[r2SCAN] TiSb2 (I4/mcm): ⟨ε2^inter⟩ (λ = 800–2500 nm) = 27.8, average C_abs/V of a small sphere in water (λ = 700–1350 nm) = 2.7 μm² per μm³, average C_abs/V of a small sphere in water (λ = 400–700 nm) = 7.7 μm² per μm³
[r2SCAN] ZrTiCo (#74): ⟨ε2^inter⟩ (λ = 800–2500 nm) = 46.1, average C_abs/V of a small sphere in water (λ = 700–1350 nm) = 3.58 μm² per μm³, average C_abs/V of a small sphere in water (λ = 400–700 nm) = 11.2 μm² per μm³
[r2SCAN] MoNi8 (#139): ⟨ε2^inter⟩ (λ = 800–2500 nm) = 70.9, average C_abs/V of a small sphere in water (λ = 700–1350 nm) = 2.4 μm² per μm³, average C_abs/V of a small sphere in water (λ = 400–700 nm) = 9.7 μm² per μm³
[r2SCAN] TiNb3S6 (#182), wavelength: 920, thickness: 10: ⟨ε2^inter⟩ (λ = 800–2500 nm) = 6.3
[r2SCAN] Fe3Pd8 (#12): ⟨ε2^inter⟩ (λ = 800–2500 nm) = 46.3, average C_abs/V of a small sphere in water (λ = 700–1350 nm) = 3.5 μm² per μm³, average C_abs/V of a small sphere in water (λ = 400–700 nm) = 12.1 μm² per μm³
[r2SCAN] Fe8Ir (#139): ⟨ε2^inter⟩ (λ = 800–2500 nm) = 34.0, average C_abs/V of a small sphere in water (λ = 700–1350 nm) = 5.2 μm² per μm³, average C_abs/V of a small sphere in water (λ = 400–700 nm) = 14.2 μm² per μm³
[r2SCAN] HfTa4B6 (#65): ⟨ε2^inter⟩ (λ = 800–2500 nm) = 39.7, average C_abs/V of a small sphere in water (λ = 700–1350 nm) = 4.8 μm² per μm³, average C_abs/V of a small sphere in water (λ = 400–700 nm) = 14.4 μm² per μm³
[r2SCAN] CaCu2Ga2 (#139): ⟨ε2^inter⟩ (λ = 800–2500 nm) = 25.0, average C_abs/V of a small sphere in water (λ = 700–1350 nm) = 4.3 μm² per μm³, average C_abs/V of a small sphere in water (λ = 400–700 nm) = 31.3 μm² per μm³
[r2SCAN] ErCo2Si2 (#139): ⟨ε2^inter⟩ (λ = 800–2500 nm) = 32.1, average C_abs/V of a small sphere in water (λ = 700–1350 nm) = 6.7 μm² per μm³, average C_abs/V of a small sphere in water (λ = 400–700 nm) = 18.2 μm² per μm³
[r2SCAN+rVV10] Ti5O2 (#12): ⟨ε2^inter⟩ (λ = 800–2500 nm) = 31.3, average C_abs/V of a small sphere in water (λ = 700–1350 nm) = 4.4 μm² per μm³, average C_abs/V of a small sphere in water (λ = 400–700 nm) = 14.3 μm² per μm³
[r2SCAN] SrRh6Si4 (#187): ⟨ε2^inter⟩ (λ = 800–2500 nm) = 30.2, average C_abs/V of a small sphere in water (λ = 700–1350 nm) = 4.4 μm² per μm³, average C_abs/V of a small sphere in water (λ = 400–700 nm) = 14.8 μm² per μm³
[r2SCAN] Pd7Se4 (P21212): ⟨ε2^inter⟩ (λ = 800–2500 nm) = 44.4, average C_abs/V of a small sphere in water (λ = 700–1350 nm) = 5.2 μm² per μm³, average C_abs/V of a small sphere in water (λ = 400–700 nm) = 22.2 μm² per μm³
[r2SCAN] Sc3SbSe2 (P-3m1): ⟨ε2^inter⟩ (λ = 800–2500 nm) = 14.6, average C_abs/V of a small sphere in water (λ = 700–1350 nm) = 13.6 μm² per μm³, average C_abs/V of a small sphere in water (λ = 400–700 nm) = 20.6 μm² per μm³
[r2SCAN] ThCu2Si2 (I4/mmm): ⟨ε2^inter⟩ (λ = 800–2500 nm) = 27.7, average C_abs/V of a small sphere in water (λ = 700–1350 nm) = 5.5 μm² per μm³, average C_abs/V of a small sphere in water (λ = 400–700 nm) = 11.3 μm² per μm³
[r2SCAN] D0a TiCu3: ⟨ε2^inter⟩ (λ = 800–2500 nm) = 32.0, average C_abs/V of a small sphere in water (λ = 700–1350 nm) = 5.3 μm² per μm³, average C_abs/V of a small sphere in water (λ = 400–700 nm) = 15.0 μm² per μm³
[r2SCAN] YFe5Ga7 (#44): ⟨ε2^inter⟩ (λ = 800–2500 nm) = 39.9, average C_abs/V of a small sphere in water (λ = 700–1350 nm) = 4.8 μm² per μm³, average C_abs/V of a small sphere in water (λ = 400–700 nm) = 14.5 μm² per μm³
[r2SCAN] Sc3NiC4 (#71): ⟨ε2^inter⟩ (λ = 800–2500 nm) = 25.4, average C_abs/V of a small sphere in water (λ = 700–1350 nm) = 7.4 μm² per μm³, average C_abs/V of a small sphere in water (λ = 400–700 nm) = 16.3 μm² per μm³
[r2SCAN] La6Rh3Pd (#11): ⟨ε2^inter⟩ (λ = 800–2500 nm) = 36.6, average C_abs/V of a small sphere in water (λ = 700–1350 nm) = 6.6 μm² per μm³, average C_abs/V of a small sphere in water (λ = 400–700 nm) = 15.5 μm² per μm³
[r2SCAN] Ti2SnN (#194): ⟨ε2^inter⟩ (λ = 800–2500 nm) = 29.8, average C_abs/V of a small sphere in water (λ = 700–1350 nm) = 5.9 μm² per μm³, average C_abs/V of a small sphere in water (λ = 400–700 nm) = 17.1 μm² per μm³
[r2SCAN] Nb5Cu4Si4 (#87): ⟨ε2^inter⟩ (λ = 800–2500 nm) = 38.0, average C_abs/V of a small sphere in water (λ = 700–1350 nm) = 4.4 μm² per μm³, average C_abs/V of a small sphere in water (λ = 400–700 nm) = 12.5 μm² per μm³
[r2SCAN] Fe5Zn4 (#139): ⟨ε2^inter⟩ (λ = 800–2500 nm) = 36.4, average C_abs/V of a small sphere in water (λ = 700–1350 nm) = 4.7 μm² per μm³, average C_abs/V of a small sphere in water (λ = 400–700 nm) = 19.6 μm² per μm³
[r2SCAN+rVV10] Y6CoBi2 (Imm2): ⟨ε2^inter⟩ (λ = 800–2500 nm) = 24.6, average C_abs/V of a small sphere in water (λ = 700–1350 nm) = 5.5 μm² per μm³, average C_abs/V of a small sphere in water (λ = 400–700 nm) = 15.1 μm² per μm³
[r2SCAN] La3Mg7Ir4 (#12): ⟨ε2^inter⟩ (λ = 800–2500 nm) = 43.5, average C_abs/V of a small sphere in water (λ = 700–1350 nm) = 5.1 μm² per μm³, average C_abs/V of a small sphere in water (λ = 400–700 nm) = 15.9 μm² per μm³
[r2SCAN+rVV10] V5GaC2 (#194): ⟨ε2^inter⟩ (λ = 800–2500 nm) = 37.6, average C_abs/V of a small sphere in water (λ = 700–1350 nm) = 4.0 μm² per μm³, average C_abs/V of a small sphere in water (λ = 400–700 nm) = 11.6 μm² per μm³
[r2SCAN] Fe5Al4 (#139): ⟨ε2^inter⟩ (λ = 800–2500 nm) = 39.8, average C_abs/V of a small sphere in water (λ = 700–1350 nm) = 5.7 μm² per μm³, average C_abs/V of a small sphere in water (λ = 400–700 nm) = 15.2 μm² per μm³
[r2SCAN] C54 TiSi2 (Fddd): ⟨ε2^inter⟩ (λ = 800–2500 nm) = 21.3, average C_abs/V of a small sphere in water (λ = 700–1350 nm) = 5.7 μm² per μm³, average C_abs/V of a small sphere in water (λ = 400–700 nm) = 11.1 μm² per μm³
[r2SCAN] Ca5Cd2 (Ibam): ⟨ε2^inter⟩ (λ = 800–2500 nm) = 32.6, average C_abs/V of a small sphere in water (λ = 700–1350 nm) = 5.7 μm² per μm³, average C_abs/V of a small sphere in water (λ = 400–700 nm) = 52.7 μm² per μm³
[r2SCAN] Sr2Pt2In (#15): ⟨ε2^inter⟩ (λ = 800–2500 nm) = 34.1, average C_abs/V of a small sphere in water (λ = 700–1350 nm) = 5.5 μm² per μm³, average C_abs/V of a small sphere in water (λ = 400–700 nm) = 23.6 μm² per μm³
[r2SCAN] Zr2S (Pnnm): ⟨ε2^inter⟩ (λ = 800–2500 nm) = 39.4, average C_abs/V of a small sphere in water (λ = 700–1350 nm) = 4.7 μm² per μm³, average C_abs/V of a small sphere in water (λ = 400–700 nm) = 14.4 μm² per μm³
[r2SCAN] Sc5Re2C7 (#65): ⟨ε2^inter⟩ (λ = 800–2500 nm) = 17.5, average C_abs/V of a small sphere in water (λ = 700–1350 nm) = 5.8 μm² per μm³, average C_abs/V of a small sphere in water (λ = 400–700 nm) = 11.7 μm² per μm³
[r2SCAN] Ta6SiC3 (#11): ⟨ε2^inter⟩ (λ = 800–2500 nm) = 44.7, average C_abs/V of a small sphere in water (λ = 700–1350 nm) = 4.7 μm² per μm³, average C_abs/V of a small sphere in water (λ = 400–700 nm) = 13.3 μm² per μm³
[r2SCAN] TmCoGe2 (#63): ⟨ε2^inter⟩ (λ = 800–2500 nm) = 22.5, average C_abs/V of a small sphere in water (λ = 700–1350 nm) = 8.1 μm² per μm³, average C_abs/V of a small sphere in water (λ = 400–700 nm) = 15.2 μm² per μm³